First-principles data

Calculations on a 2D form of indium monoselenide (space group No. 160) (2-layer) with PBE+D3(BJ) yield a valence band maximum below the vacuum level of 5.6 eV.
Calculations on a 2D form of TiSeTe with PBEsol yield a valence band maximum below the vacuum level of 5.3 eV.
Calculations on the (10-10) surface of wurtzite AlN (space group P63mc) (5.4 Å film) with PBE+D3 yield a valence band maximum below the vacuum level of 5.7 eV. In the lab, AlN (P63mc) shows an ionisation energy of 9.5 eV (air-exposed epitaxial film, unchanged after sputter and anneal, synchrotron ARUPS).
Calculations on the (110) surface of rock-salt SrSe (space group Fm-3m) (8.8 Å film) with PBEsol yield a valence band maximum below the vacuum level of 4.2 eV.
With HSE06, we obtain for a sheet of HfSeTe a valence band maximum below the vacuum level of 4.8 eV.
With r²SCAN, we obtain for the (11-20) surface of InGaNAs (space group No. 160) (thickness t = 3.8 Å) a valence band maximum below the vacuum level of 5.6 eV.
With PBE0@PBE, we obtain for the (010) surface of GeSi2N4 (space group P21/m) (6.0 Å film) a valence band maximum below the vacuum level of 7.4 eV.
With LDA, we obtain for a film, in (110) orientation, of ScInN2 (~9 Å thick ({100} of the parent cubic lattice)) a valence band maximum below the vacuum level of 4.2 eV.
Calculations on a 2D form of WSeTe (space group No. 164) (4-layer) with HSE06@PBE yield a valence band maximum below the vacuum level of 4.2 eV.
With LDA, we obtain for a 2D form of beta-magnesium chloride (space group No. 164) (2-layer) a valence band maximum below the vacuum level of 8.6 eV.
With PBEsol, we obtain for the (11-20) surface of InGa3AlP5 (space group No. 160) (thickness t = 5.9 Å) a valence band maximum below the vacuum level of 5.5 eV.
Calculations on a 2D form of In2TeSe (space group No. 160) (1 ML) with r²SCAN (remark: doubtful) yield a valence band maximum below the vacuum level of 5.6 eV.
Calculations on the (11-20) surface of AlBNP (space group No. 156) (thickness t = 11.1 Å) with PBEsol yield a valence band maximum below the vacuum level of 5.0 eV.
Calculations on the (010) surface of Ge5SSe2Te2 (space group No. 8) (thickness t = 4.0 Å) with LDA yield a valence band maximum below the vacuum level of 5.0 eV.
With r²SCAN, we obtain for the (001) surface of gallium dichloride (space group No. 52) (thickness t = 14.2 Å) a valence band maximum below the vacuum level of 7.4 eV.
Calculations on the (11-20) surface of wurtzite ZnO (space group P63mc) (6.6 Å film) with LDA yield a valence band maximum below the vacuum level of 6.5 eV. Experimentally, ZnO (P63mc) has an ionisation energy of 8 eV (approximate).
Calculations on the (100) surface of Cd2ZnTe3 (space group No. 44) (thickness t = 4.5 Å) with HSE06@PBE yield a valence band maximum below the vacuum level of 5.8 eV.
With PBE, we obtain for the (11-20) surface of Si2GeSn (space group R3m) (4.1 Å film, hydrogen-capped) a valence band maximum below the vacuum level of 5.1 eV.
With optB86b-vdW, we obtain for a 2D form of BiSbTe3 (space group No. 160) (1 ML) a valence band maximum below the vacuum level of 5.2 eV.
Calculations on the (010) surface of KCNS (space group Pbcm) (6.6 Å film) with PBEsol yield a valence band maximum below the vacuum level of 6.2 eV.
With r²SCAN, we obtain for the (001) surface of magnesium acetylide (space group No. 139) (thickness t = 8.4 Å) a valence band maximum below the vacuum level of 7.1 eV.
With PBE, we obtain for the (010) surface of Na2Au2TeSe (space group Amm2) (7.0 Å film) a valence band maximum below the vacuum level of 5.1 eV.
Calculations on a 2D form of 24H-cadmium iodide (2-layer) with PBE0@PBE yield a valence band maximum below the vacuum level of 7.3 eV.
Calculations on the (10-10) surface of wurtzite magnesium sulfide (space group No. 186) (thickness t = 7.0 Å) with LDA yield a valence band maximum below the vacuum level of 6.7 eV.
With PBEsol+D3(BJ), we obtain for the (11-20) surface of InGaS3 (space group R3c) (6.4 Å film) a valence band maximum below the vacuum level of 6.0 eV.
With PBE, we obtain for a sheet of Sc2SeS2 (remark: doubtful) a valence band maximum below the vacuum level of 6.6 eV.
With HSE06, we obtain for the (110) surface of tetragonal silicon disulfide (space group No. 122) (thickness t = 7.6 Å) a valence band maximum below the vacuum level of 7.5 eV.
With PBE, we obtain for the (10-11) surface of ilmenite sodium antimonate (space group No. 148) (thickness t = 9.0 Å) a valence band maximum below the vacuum level of 6.3 eV.
With PBE, we obtain for the (010) surface of CdZnSe2 (space group No. 8) (thickness t = 4.1 Å) a valence band maximum below the vacuum level of 5.9 eV.
With vdW-DF-cx, we obtain for a 2D form of Hf2ZrS6 (space group No. 12) (1 ML) a valence band maximum below the vacuum level of 6.4 eV.
With LDA, we obtain for a sheet of Pt2SSe2Te (remark: doubtful) a valence band maximum below the vacuum level of 5.4 eV.
With PBEsol, we obtain for the (100) surface of low cristobalite (silica) (thickness t = 10.1 Å) a valence band maximum below the vacuum level of 7.1 eV. In experiments on SiO2 (amorphous), the ionisation energy is 9.4 eV.